DFT results

[HSE06] monoclinic Fe7Ga3 (C2/m): net magnetic moment = 1.91 μB per atom
[TM] (100) tetragonal SrIr2As2 surface (I4/mmm), 6.1 Å film: work function = 4.14 eV
[PBEsol] tetragonal TiCr2Pt9 (P4/mmm), Mn_Cr, 1 in 8: density of states within about 0.4 eV of the Fermi level = 0.852 states/eV per atom, spin polarisation near the Fermi level = 51.22 %, net spin moment of the cell = 23.42 μB, largest spin moment on one atom = 3.851 μB
[PBEsol] BiSbTe3, neutral Bi_Sb in a sheet, 20-atom cell: ionization potential = 5.17 eV
[r²SCAN+D3(BJ)] NbSe2 (P63/mmc), N substituting for Se (site 1 of 2), 12.5% N: density of states within about 0.4 eV of the Fermi level = 0.485 states/eV per atom
[HSE06] Ba2Mg3AlGe4 (P-4m2): density of states within about 0.4 eV of the Fermi level = 0.162 states/eV per atom
[r²SCAN+SOC] (001) monoclinic Ba2Ag2S2Se surface (C2/m), 5.9 Å film: ionization potential = 4.37 eV
[BEEF-vdW] tetragonal Ba2Au3Zn4Sn (P-4m2), neutral C_i, 30-atom cell: density of states within about 0.4 eV of the Fermi level = 0.436 states/eV per atom
[r²SCAN] orthorhombic AgAu2Ge (Cmcm) (remark: doubtful: it includes the strain energy of another functional's geometry): energy of mixing from Ag3Ge and Au3Ge in the P63/mmc structure = -41.17 meV/atom
[PBEsol] MgCu2O3 (Pmmn), (010) surface, 14.0 Å film: density of states within about 0.2 eV of the Fermi level = 0.518 states/eV per atom
[r²SCAN+SOC] tetragonal RhPdCu6 (P4/mmm), neutral Rh_Cu (next to 8 Cu, 2 Pd and 2 Rh), 32-atom cell: density of states within about 0.4 eV of the Fermi level = 0.687 states/eV per atom
[r²SCAN] (100) orthorhombic Pt5Cu2Ga surface (Pbam), 8.1 Å film: work function = 5.00 eV